First-principles data

Formula & Symmetry & System & experiment & Theory & Result \\
\hline
Hf2SbO6 & P-1 & - & - & DFT-r2SCAN & energy of formation -2.94 eV per atom \\
Eu(OH)Cl & P6_3mc & - & - & DFT-PBE & calculated band gap 0.16 eV \\
WC-type ZrS & - & - & - & DFT-r2SCAN & shear modulus 92 GPa; Young's modulus 229 GPa \\
NaLiCO3 & P-6 & - & - & DFT-HSE06 & calculated band gap 6.59 eV \\
BiVO4 & P2_1/m & - & BiVO4 (pucherite, Pbcn): density = 6.63 g/cm³ (calculated from unit cell, X-ray) & DFT-PBE & density 5.48 g/cm³; energy above competing phases 18 meV/atom; cohesive energy 5.36 eV/atom \\
GaSiCl3 & P2/m & - & - & r²SCAN+rVV10 & volume 27.4 Å³ per atom \\
NbRhPt & Pnma & no spin & - & DFT-r2SCAN & energy of formation -0.61 eV per atom \\
Gd6InSn & Fm-3m & - & - & DFT-PBE & largest atomic moment 7.40 μB; magnetisation 2.29 T; size of the spin polarisation at Fermi level 10 %; lead of parallel spins over the best other order 15 meV per magnetic atom \\
Li8Al4Te & R-3m & - & - & DFT-PBE & net moment 0.00 μB per atom \\
U2ON2 & P3m1 & - & - & DFT-r2SCAN & net moment 0.80 μB per atom \\
Zr4As5S3 & P4mm & - & - & DFT-PBE & volume 18.8 Å³ per atom \\
PaB4 & P4/mbm & - & - & DFT-PBE & volume 10.1 Å³ per atom \\